When ScPdAs [P-62m] is calculated with r²SCAN, quasi-harmonic to first order, the c-axis CTE at room temperature (r2SCAN) is 7.8 ppm/K.
We ran HSE06 on KAs2Te [P21/m, monoclinic] and found that its calculated energy gap is 1.4 eV.
When Zn2P2S6 [R-3] is calculated with r2SCAN, the theoretical density is 3.08 g cm⁻³, the ΔE vs. competing phases is 12 meV per atom and the cohesive energy (E_coh) is 3.27 eV per atom. In experiments on Zn2P2S6 (monoclinic, C2/m), the density is 3.18 g/cm³.
We ran r²SCAN+rVV10 on VNi2Se4 [C2/m, monoclinic] and found that its E_form is -0.6 eV per atom.